Task: estimate the r²SCAN result for ZrSnS4 (Pc).
Answer: orientationally averaged effective hole mass (harmonic average) 0.645 m_0

Q: What does r²SCAN give for rhombohedral CsKH₆HfO₆ (R3, no. 146) (remark: doubtful)?
A: The orientationally averaged effective hole mass (harmonic average) is 2.731 m_0.